Computed values

Calculations on the (1 1 0) β-Li3Sb surface (4.6 Å film) with DFT-PBEsol yield a mean NN distance of 2.641 Å, a slab thickness between the outermost nuclei of 2.585 Å and a minimum atomic pair distance r_min of 2.606 Å. Calculations on the (1 0 1) ThCr2Si2-type BaRh2As2 surface [I4/mmm, tetragonal] (3.8 Å film) with DFT-r2SCAN yield an E_vac − E_F of 4.37 eV. With PBE+D3(BJ), we obtain for the (0 1 0) In2GaSb2As surface [Cm, monoclinic] (6.7 Å film) (remark: doubtful: it includes the strain energy of another functional's geometry) a surface energy γ of 0.63 J/m2. With DFT (LDA), we obtain for the (1 0 0) WMoN2 surface [Imm2, orthorhombic] (7.1 Å film) (remark: doubtful: it includes the strain energy of another functional's geometry) a surface energy γ of 2.63 J/m2. Calculations on the (0 0 1) Na surface [Pm-3n, cubic] (14.1 Å film) with DFT-PBE (remark: doubtful) yield a mean NN distance of 3.424 Å and a minimum atomic pair distance r_min of 3.307 Å. With DFT-PBEsol, we obtain for a film with its surfaces parallel to the (100) planes of ZrO2 (about 9 Å thick) a theoretical electronic band gap of 3.02 eV. Calculations on BN [P-6m2, hexagonal] with rev-vdW-DF2 yield a lattice parameter a of 2.511 Å and a lattice constant c of 6.478 Å. In the lab, it shows a = 2.504, c = 6.661 Å (α, hexagonal). Calculations on Ag6BiSbSe6 [R3, rhombohedral] with PW91 (remark: doubtful: it includes the strain energy of another functional's geometry) yield an E_mix (ref. Ag3SbSe3 and Ag3BiSe3, both R3c) of -0.581 meV per atom. Calculations on neutral O in an interstitial position (O(i)) in rock-salt CsF [Fm-3m, cubic] (32-atom cell) with revPBE yield a theoretical maximum gap around the Fermi energy of 3.227 eV and a theoretical occupied-unoccupied gap of 3.227 eV. In experiments on undoped CsF (Fm-3m), the band gap is 10.0 eV. Calculations on Li2GaAlO4 [C2/m, monoclinic] with HSE06@PBE yield a theoretical electronic band gap of 6.23 eV. With DFT (LDA), we obtain for a sheet of PbO [P4/nmm] (2 layers) an electron affinity (EA) of 2.86 eV. With r2SCAN+D3(BJ), we obtain for C substituting for N (site 3 of 4) in AlInN2 [Cm] (1 in 16) (remark: doubtful: it includes the strain energy of another functional's geometry) a substitution energy E_sub of 3.86 eV.